Simulation summary

Fluorine replacing nitrogen in Al₃N₄Y [Cm, monoclinic] (chemically ordered alloy, 2a site, 4 Al neighbors, mean bond length 2.02 Å) was studied in DFT-r2SCAN (remark: this charge state isn't settled), where its nearest-neighbour F–Al distance, charge state +2 equals 1.96 Å, its fluorine displacement from the lattice site in the +2 charge state equals 0.46 Å, its nearest-neighbour F–Al distance, charge state 0 equals 1.95 Å and its fluorine displacement from the lattice site in the 0 charge state equals 1.11 Å. A fluorine interstitial in Al₂MgO₄ spinel [Fd-3m, cubic] was studied in DD-RSH-CAM (remark: the guest may have taken a host atom's site; this charge state isn't settled), where its nearest-neighbour F–Al distance, charge state +3 equals 1.88 Å and its nearest-neighbour F–Al distance, charge state +2 equals 1.96 Å. Within DD-RSH-CAM, a fluorine interstitial in AlSb [F-43m, cubic] is found to have a nearest-neighbour F–Al distance, charge state +1 of 1.70 Å and a nearest-neighbour F–Al distance, charge state -1 of 1.92 Å. Within DFT-r2SCAN, interstitial F in zinc-blende AlP [F-43m] is found to have a nearest-neighbour F–Al distance, charge state +1 of 1.77 Å. Within DFT-HSE06, a fluorine interstitial in alpha-Al₂O₃ is found to have a nearest-neighbour F–Al distance, charge state +3 of 1.78 Å, a nearest-neighbour F–Al distance, charge state +2 of 1.79 Å, a nearest-neighbour F–Al distance, charge state +1 of 1.81 Å and a nearest-neighbour F–Al distance, charge state -1 of 1.80 Å.